First-principles data

With r2SCAN meta-GGA, we obtain for IrO<sub>6</sub>Pt<sub>2</sub> (Pbcn, no. 60) a calculated band gap of 0.4 eV.

With r2SCAN meta-GGA, we obtain for SnTa (Pmm2, no. 25) a volume of 22 Å³ per atom.

With r2SCAN meta-GGA, we obtain for Co<sub>12</sub>PtRh<sub>3</sub> (Imm2, no. 44) a volume of 12 Å³ per atom.

Calculations on Mo<sub>2</sub>O<sub>5</sub>Si (C2/m, no. 12) with r2SCAN meta-GGA yield a volume of 12 Å³ per atom.

Calculations on CoAu2Te5 (P-1) with r²SCAN+rVV10 yield an energy of formation of -0.1 eV per atom.

Calculations on BaGa2TiO6 (P-31m) with r2SCAN meta-GGA yield an energy of formation of -2.6 eV per atom.

Calculations on Mo<sub>2</sub>O<sub>7</sub>Zr (P2<sub>1</sub>/c, no. 14) with r²SCAN+rVV10 yield a net moment of 0.0 μB per atom.

With AFQMC on cohesion (against r²SCAN+rVV10), we obtain for Cu2BeSiTe4 (I-42m) a correction by AFQMC to the cohesive energy of -0.18 eV per atom.